Calculated properties

At the DFT (r2SCAN) level, hexagonal Sb2Te (+1.5% [11-20]/[1-100] shear strain) shows a density of states within about 0.2 eV of the Fermi level of 0.072 states/eV per atom. At the DFT (r2SCAN) level, WC-type NbN (+1.5% [11-20]/[1-100] shear strain) shows a density of states within about 0.2 eV of the Fermi level of 0.086 states/eV per atom, an energy relative to the unstrained cell of 1.542 meV/atom and a shear stress of 2.882 GPa. At the SCAN level, ScRhIn5 [P4/mmm] shows a density of states within about 0.2 eV of the Fermi level of 0.293 states/eV per atom. At the mBEEF level, MgRuGa [Cmcm] (remark: doubtful: the average over energy may be far from the value at the Fermi level itself, and can even change the other way) shows a density of states within about 0.2 eV of the Fermi level of 0.398 states/eV per atom. According to vdW-DF-C09, rutile-type IrO2 (+1.12% [100]/[001] shear strain) has a density of states within about 0.2 eV of the Fermi level of 0.470 states/eV per atom, an energy relative to the unstrained cell of 0.461 meV/atom and a shear stress of 1.241 GPa. At the AM05 level, RhNi2Cu2Al5 [P4mm] shows a density of states within about 0.2 eV of the Fermi level of 0.349 states/eV per atom. At the DFT (PBEsol) level, Pt2AgCu3Al2 [R3m] shows a density of states within about 0.2 eV of the Fermi level of 0.292 states/eV per atom. At the DFT-LDA level, WRh2Al [P4/mmm] (ε_biax = +2% in the (100) plane, all other strains zero) shows a density of states within about 0.2 eV of the Fermi level of 0.340 states/eV per atom, a mean Fermi velocity of 5.647 10⁵ m/s, an energy relative to the unstrained cell of 20.52 meV/atom and a mean in-plane stress, positive in tension of 11.75 GPa. According to LDA (VWN), LuYIn6 [P4/mmm] (remark: doubtful) has a density of states within about 0.2 eV of the Fermi level of 0.400 states/eV per atom. According to TPSS, Ga3Al2N3Sb2 [Cm] has a density of states within about 0.2 eV of the Fermi level of 0.103 states/eV per atom. At the DFT (r2SCAN) level, Ti5Ru3 [P4/mmm] shows a density of states within about 0.2 eV of the Fermi level of 0.678 states/eV per atom, a shear modulus (Hill average) of 97.48 GPa, a Young's modulus (Hill average) of 249.3 GPa, an elastic constant C11 of 379.4 GPa, an elastic constant C12 of 95.19 GPa and an elastic constant C13 of 108.2 GPa. According to DFT (r2SCAN), Pt3PdNi4 [Pmm2] has a density of states within about 0.2 eV of the Fermi level of 1.086 states/eV per atom, a spin polarisation near the Fermi level of -63.05 % and a largest spin moment on one atom of 0.967 μB. According to DFT-LDA, Y2C electride has a density of states within about 0.2 eV of the Fermi level of 0.964 states/eV per atom and a mean Fermi velocity of 2.185 10⁵ m/s. At the DFT-LDA level, TiAl2 [Cmmm] (at 1.5 GPa) shows a density of states within about 0.2 eV of the Fermi level of 0.444 states/eV per atom. At the DFT (PBEsol) level, Cd4SnSe5 [I4/mmm] shows a density of states within about 0.2 eV of the Fermi level of 0.174 states/eV per atom. At the DFT-LDA level, W2HfS2Se4 [P3m1] shows a density of states within about 0.2 eV of the Fermi level of 0.140 states/eV per atom. At the DFT (PBEsol) level, Cr4NiGaC2 [P-6m2] shows a density of states within about 0.2 eV of the Fermi level of 1.016 states/eV per atom. At the DFT-LDA level, WPd8 [I4/mmm] (lattice parameters set to WRu8 values) shows a density of states within about 0.2 eV of the Fermi level of 0.732 states/eV per atom. At the r2SCAN+rVV10 level, NiCuAl2 [Cmme] shows a density of states within about 0.2 eV of the Fermi level of 0.292 states/eV per atom. According to DFT-LDA, Au7Cu2 [P-31m] has a density of states within about 0.2 eV of the Fermi level of 0.277 states/eV per atom. According to r2SCAN+D3(BJ), ThSi2-type YSi2 [I41/amd] has a density of states within about 0.2 eV of the Fermi level of 0.399 states/eV per atom. At the DFT (r2SCAN) level, D0a MoNi3 ((010)-plane biaxial strain: +2.4%) shows a density of states within about 0.2 eV of the Fermi level of 0.672 states/eV per atom, an energy relative to the unstrained cell of 18.50 meV/atom and a mean in-plane stress, positive in tension of 10.50 GPa. At the PBEsol+SOC level, PuIr2Si2 [P4/nmm] (ε_[110] = +2.25%, uniaxial) (remark: not the ground state) shows a density of states within about 0.2 eV of the Fermi level of 1.563 states/eV per atom, a largest spin moment on one atom of 4.409 μB and a largest orbital moment on one atom, in size of 2.865 μB. At the MS-PBEl level, Nb2RuPt3Si4 [P-4m2] (at 15 GPa) shows a density of states within about 0.2 eV of the Fermi level of 0.448 states/eV per atom. At the DFT (r2SCAN) level, MoAl [Pmma] shows a density of states within about 0.2 eV of the Fermi level of 0.530 states/eV per atom and a mean Fermi velocity of 5.453 10⁵ m/s. According to DFT (PBEsol), ZrNi2Si2 [I4/mmm] ((100)-plane biaxial strain: +2%) has a density of states within about 0.2 eV of the Fermi level of 0.634 states/eV per atom, an energy relative to the unstrained cell of 9.893 meV/atom and a mean in-plane stress, positive in tension of 5.729 GPa. According to r2SCAN+SOC, PtSi [C2/m] has a density of states within about 0.2 eV of the Fermi level of 0.277 states/eV per atom. At the DFT-LDA level, NiMn2S4 [C2/m] (remark: not the ground state) shows a density of states within about 0.2 eV of the Fermi level of 0.768 states/eV per atom, a spin polarisation near the Fermi level of -10.19 % and a largest spin moment on one atom of 0.756 μB. According to DFT (PBEsol), hcp Hf has a density of states within about 0.2 eV of the Fermi level of 0.821 states/eV per atom. According to PBEsol+SOC, MnAu2Ag6 [P-1] (-2% uniaxial strain along [100]) has a density of states within about 0.2 eV of the Fermi level of 0.350 states/eV per atom, a largest spin moment on one atom of 3.939 μB and a largest orbital moment on one atom, in size of 0.015 μB. At the v2-sregTM level, NiAg4Al5 [P3m1] ((0001)-plane biaxial strain: -2%) shows a density of states within about 0.2 eV of the Fermi level of 0.368 states/eV per atom. At the DFT (PBEsol) level, Pb2HfNbO6 [I4mm] shows a density of states within about 0.2 eV of the Fermi level of 0.417 states/eV per atom and an energy relative to the P4/mmm structure of -3.43 meV/atom.